Calculated properties

r²SCAN0+SOC predicts that Cl6InLaLiNa in R3 (remark: doubtful: the cell and its end members may not have kept one structure) has an energy of mixing from NaLaIn2Cl6 and NaLaLi2Cl6 in the R3 structure of 33.29 meV/atom.